Computed values

[PBEsol at r2SCAN's lattice] HfZrO4 (space group Pc), C on O's site next to C on O's site, polar orthorhombic phase, Hf and Zr in alternate (001) planes, charge 0, at a 4-fold site of O, C1 symmetry: length of the defect's C-C bond = 1.368 Å